Calculated properties

Ag$_{2}$SeI$_{4}$ (I4/m) by r2SCAN+D3(BJ)-ATM → mean electron effective mass 0.65 m_e
Ta$_{7}$Pt (I4/mmm), -0.5% uniaxial strain parallel to [100] by HSE06 → density of states within about 0.2 eV of the Fermi level 0.583 states/eV per atom, energy relative to the unstrained cell 0.243 meV/atom, uniaxial stress, positive in tension -1.009 GPa